Cu6Zn [R-3m], (11-20) surface, 3.8 Å film by WC → vacuum work function 4.16 eV
rock-salt MnO [Fm-3m], (110) surface, 9.4 Å film by PBE (remark: not the ground state) → vacuum work function 3.44 eV
TaWGe2Si2, slab model of the (100) surface, ~8 Å thick, indexed on the ordered crystal's axes by PBEsol → vacuum work function 4.38 eV
ordered Hf0.5Ti0.5N(10-10) slab [P-3m1], thickness t = 7.9 Å by PBEsol → vacuum work function 4.11 eV
W3Ge2Si4 [C2/m], (110) surface, 7.6 Å film by r²SCAN → vacuum work function 4.29 eV
CsCl-type ScAg(110) slab, thickness t = 7.2 Å by PBE → vacuum work function 3.55 eV
Ca2AgSi, slab model of the (010) surface, thickness ≈ 8 Å, indices referred to the ordered cell, Au substituted for the outermost Ag by PBE → vacuum work function 2.90 eV
HfZr2N3 [Immm], (010) surface, 9.1 Å film by LDA → vacuum work function 2.48 eV
LiPd2Cu(110) slab [Fm-3m], thickness t = 6.4 Å by LDA → vacuum work function 4.90 eV
NaCrSe2 [R-3m], (11-20) surface, 5.5 Å film by r²SCAN → vacuum work function 4.37 eV
TiTaC2(10-10) slab [R-3m], thickness t = 5.4 Å by PBEsol → vacuum work function 4.25 eV
Sc2Ge2S5, substitutional Hf on the Sc site in a sheet, doped with 25% hafnium by PBEsol (remark: doubtful) → vacuum work function 5.03 eV
NbAs(110) slab [I41md], thickness t = 6.1 Å by LDA → vacuum work function 4.12 eV
Pt2NiTe3 [C2/m], (001) surface, 7.6 Å film by PBE → vacuum work function 4.64 eV
HfTe2 [P-3m1], atomically thin sheet, 4-layer-thick film by PBE+D3(BJ) → vacuum work function 4.76 eV
ordered W0.5Mo0.5(100) slab [Cmmm], thickness t = 4.8 Å by rev-vdW-DF2 → vacuum work function 4.40 eV
RhO2 [P42/mnm], (100) surface, 6.7 Å film by LDA → vacuum work function 6.71 eV
PdSeS(001) slab [P21/c], thickness t = 8.7 Å by PBEsol → vacuum work function 4.82 eV
FeSb2 [Pnnm], (010) surface, 6.4 Å film by r²SCAN (remark: doubtful) → vacuum work function 4.83 eV
rhombohedral Sb(11-20) slab, thickness t = 8.8 Å by PBEsol+D3(BJ) → vacuum work function 4.25 eV [experiment: Sb (R-3m): work function = 4.55 eV (polycrystal, preferred literature value)]
TiMoN2(10-10) slab [P-3m1], thickness t = 7.3 Å by PBE → vacuum work function 3.88 eV
hcp Co(10-10) slab [P63/mmc], thickness t = 12.8 Å by r²SCAN → vacuum work function 4.76 eV [experiment: Co (hcp, P63/mmc): work function = 5 eV]
CrB-type NiB(001) slab, thickness t = 6.0 Å by r²SCAN+rVV10 → vacuum work function 5.26 eV
NbW(010) slab [Cmme], thickness t = 6.9 Å by PBEsol → vacuum work function 4.77 eV